AlGaNb2O8 (space group Cm), +1% uniaxial strain along [001] by r2SCAN → calculated smallest direct gap 4.248 eV
TiSrN2O8 (space group C2/c) by CAM-B3LYP → calculated smallest direct gap 6.981 eV
C5H5Br2N (space group Pca21) by GW (G₀W₀@r2SCAN) → calculated smallest direct gap 5.168 eV
Al2HfF8 (space group C2/m), under biaxial strain of -1% in the (010) plane by HSE06 → calculated smallest direct gap 4.041 eV, mh* (harmonic average over directions) 2.045 m₀, elastic strain energy 1.971 meV/atom, average in-plane stress (tensile positive) -1.862 GPa
C16H4F6P2O2 (space group P-1) by HSE06+D3 → calculated smallest direct gap 2.339 eV
PtSnTiS6 (space group P3m1) by rSCAN → calculated smallest direct gap 0.636 eV
ordered Cd2Ge0.5Si0.5O4 (space group P2/m), under biaxial strain of +1.6% in the (010) plane by PBE0-1/3 → calculated smallest direct gap 3.666 eV
C8H6N2O2Te4 (space group P-1), (010) in-plane biaxial strain of +2%, no out-of-plane cell relaxation by HSE06+D3(BJ) → calculated smallest direct gap 0.287 eV, elastic strain energy 0.715 meV/atom, average in-plane stress (tensile positive) 0.319 GPa